First-principles data

Within HSE06, a H_C center in 3C-SiC (No. 216) is found to have a nearest-neighbour H–Si distance, charge state +3 of 1.94 Å, a Δr(H) from the lattice site, q = +3 of 0.20 Å, a nearest-neighbour H–Si distance, charge state +1 of 1.61 Å, a Δr(H) from the lattice site, q = +1 of 1.04 Å, a nearest-neighbour H–Si distance, charge state 0 of 1.61 Å and a Δr(H) from the lattice site, q = 0 of 0.94 Å.

Within r2SCAN, H on N's site in Si2ON2 (Cmc21) is found to have a nearest-neighbour H–Si distance, charge state +2 of 1.66 Å, a Δr(H) from the lattice site, q = +2 of 0.35 Å, a nearest-neighbour H–Si distance, charge state 0 of 1.45 Å, a Δr(H) from the lattice site, q = 0 of 1.12 Å, a nearest-neighbour H–Si distance, charge state -2 of 1.82 Å and a Δr(H) from the lattice site, q = -2 of 1.31 Å.